DFT results

Task: estimate the r2SCAN + T-matrix and Boltzmann transport result for an Ag dopant on a Si site in 3C-SiC (charge state 0, 3 unpaired spins) (remark: this method missed its lab check; leaves out scattering by the defect's spin or reorientation; may not be converged in the phonon mesh).
Answer: phononic thermal conductivity at 300 K with 1 × 10¹⁷ defects per cubic centimeter 500 W m-1 K-1, κL at 300 K with 1 × 10¹⁸ defects/cm³ 476 W m-1 K-1, lattice thermal conductivity (LTC) with 1 × 10^19 defects/cm^3 at T = 300 K 390 W m-1 K-1 and lattice thermal conductivity at 300 K for a defect concentration of 1 × 10²⁰ cm⁻³ 204 W m-1 K-1